DFT results

Compound & Symmetry & Method & Result \\
\hline
trigonal Hf$_{2}$ScTlS$_{6}$ & #162 & r²SCAN & bulk modulus 31 GPa \\
tetragonal Cu$_{3}$AgBa$_{4}$S$_{4}$F$_{4}$ & #129 & HSE & ΔH$_{f}$ -2.22 eV/atom \\
rhombohedral Mn$_{2}$LiSi$_{2}$Te$_{6}$ & #148 & r²SCAN & magnetization M 0.82 μB/atom \\
hexagonal AlNbCo$_{2}$ & #194 & r²SCAN & bulk modulus 173 GPa \\